## Nb3Al3Si2C4 (P-3m1)
mBEEF results
formation energy: -0.16 eV/atom

## CGeSi6 (R3m)
DFT-r2SCAN results
formation energy: 0.20 eV/atom

## Mg5SeTe4 (I-4m2)
PBEsol+D3(BJ) results
formation energy: -0.82 eV/atom

## SrZn2PtGe (I4mm)
DFT (LDA) results
formation energy: -0.58 eV/atom

## MgYPdAu (F-43m)
SG4 results
formation energy: -0.74 eV/atom

## Mg2Zn3CdSe4Te2 (Cm)
DFT-HSE06 results
formation energy: -0.87 eV/atom

## CaBi2S4 (R-3m)
DFT (LDA) results
formation energy: -0.98 eV/atom

## AgZn2InS4 (I-42m)
DFT-r2SCAN results
formation energy: -0.78 eV/atom

## YAl2Ga2N5 (R3m)
DFT-PBEsol results
formation energy: -0.98 eV/atom

## La2O (P4/mmm)
DFT-r2SCAN results
formation energy: -2.01 eV/atom

## KNbS3 (Amm2)
PET-OMAD-S (machine-learned potential) results
formation energy: -1.02 eV/atom

## Zr2TiS2Se4 (P3m1)
DFT (LDA) results
formation energy: -1.36 eV/atom

## NaAlS2 (R-3m)
MACE-MPA-0 (machine-learned potential) results
formation energy: -1.18 eV/atom

## Mg4CdZnS6 (P2/m)
DFT-PBEsol results
formation energy: -1.17 eV/atom

## CaOs2As2 (I4/mmm)
PET-OMat-S (machine-learned potential) results
formation energy: -0.28 eV/atom

## La5TiAl2C2 (I4/mmm)
DFT-r2SCAN results
formation energy: -0.28 eV/atom

## Ta2GaGe (R3m)
DFT-HSE06 results
formation energy: -0.11 eV/atom

## SnGeSe4 (P-42c)
OFR2 results
remark: doubtful: it includes the strain energy of another functional's geometry
formation energy: -0.29 eV/atom

## LiCa2AgBr6 (R3)
PET-MAD-S 1.6 (machine-learned potential) results
formation energy: -1.93 eV/atom

## BeCdHgTe3 (Cm)
PET-OMAD-S+D3(BJ) (machine-learned potential) results
formation energy: -0.18 eV/atom

## La2Y2GePTe2 (P2/m)
DFT-r2SCAN results
formation energy: -1.65 eV/atom

## Ba2NiPt2 (P-3m1)
DFT-HSE06 results
formation energy: -0.49 eV/atom

## Fr2PI4Br (I4mm)
DFT-r2SCAN results
formation energy: -1.10 eV/atom

## La3NOS2 (C2/m)
DFT-PBEsol results
formation energy: -2.41 eV/atom